Calculated properties

Task: estimate the DFT (r2SCAN) result for Zr<sub>i</sub> in diamond cubic silicon (μ<sub>tot</sub>(q = +2) = 2 μB, μ<sub>tot</sub>(q = +1) = 3 μB) (remark: the spin is unsure; such energies were too low in their lab check).
Answer: E<sub>em</sub> for electron capture at q = +2 (vertical, if radiative) 0.68 eV and E<sub>abs</sub> for hole photoemission to the valence band from q = +2 (vertical) 0.10 eV

Q: What does DFT (r2SCAN) give for interstitial Ru in monoclinic HfO2 (P21/c) (net spin 0 μB at charge 0 and 1 μB at charge -1, in a metastable form at charge -1) (remark: one charge is never the lowest (negative U); the host also self-traps holes; such energies were too low in their lab check)?
A: The photon energy of vertical emission on hole capture at charge -1, if radiative is 4.06 eV.

Task: estimate the HISS result for Pd<sub>Si</sub> in alpha-quartz silica (P3<sub>2</sub>21) (μ<sub>tot</sub>(q = +1) = 1 μB, μ<sub>tot</sub>(q = 0) = 2 μB) (remark: the spin is unsure; a lower state was found; such values missed their lab check).
Answer: E<sub>em</sub> for electron capture at q = +1 (vertical, if radiative) 6.68 eV, vertical absorption energy for exciting an electron from the defect at charge 0 to the conduction band 8.75 eV, photon energy of vertical emission on hole capture at charge 0, if radiative 0.22 eV and E<sub>abs</sub> for hole photoemission to the valence band from q = +1 (vertical) 2.29 eV

Q: What does DD-r2SCAN give for Cr<sub>Ga</sub> in monoclinic gallium(III) oxide (Ga site type: 6 × O at mean 2.00 Å, spin polarization 1 μB at q = +2 and 2 μB at q = +1, metastable minimum used for q = +2) (remark: may be a broken-symmetry spin state; such values missed their lab check)?
A: The E<sub>em</sub> for electron capture at q = +2 (vertical, if radiative) is 3.21 eV.

Q: What does DD-r2SCAN give for Ir<sub>i</sub> in 4H-silicon carbide (μ<sub>tot</sub>(q = 0) = 1 μB, μ<sub>tot</sub>(q = -1) = 0 μB) (remark: such values missed their lab check)?
A: The E<sub>em</sub> for electron capture at q = 0 (vertical, if radiative) is 0.78 eV, the vertical absorption energy for exciting an electron from the defect at charge -1 to the conduction band is 1.89 eV, the photon energy of vertical emission on hole capture at charge -1, if radiative is 1.62 eV and the E<sub>abs</sub> for hole photoemission to the valence band from q = 0 (vertical) is 2.72 eV.

Task: estimate the DD-r2SCAN result for Ti<sub>i</sub> in beta-silicon nitride (M<sub>tot</sub> = 2 μ_B at q = 0, M<sub>tot</sub> = 1 μ_B at q = -1, metastable state at q = 0) (remark: one charge is never the lowest (negative U); such values missed their lab check).
Answer: E<sub>em</sub> for electron capture at q = 0 (vertical, if radiative) 1.74 eV, vertical absorption energy for exciting an electron from the defect at charge -1 to the conduction band 3.63 eV, photon energy of vertical emission on hole capture at charge -1, if radiative 3.32 eV and E<sub>abs</sub> for hole photoemission to the valence band from q = 0 (vertical) 5.21 eV

Task: estimate the DFT (r2SCAN) result for Hg<sub>Ga</sub> in wurtzite gallium nitride (μ<sub>tot</sub>(q = 0) = 1 μB, μ<sub>tot</sub>(q = -1) = 0 μB) (remark: such energies were too low in their lab check).
Answer: E<sub>em</sub> for electron capture at q = 0 (vertical, if radiative) 1.70 eV and E<sub>abs</sub> for hole photoemission to the valence band from q = 0 (vertical) 0.67 eV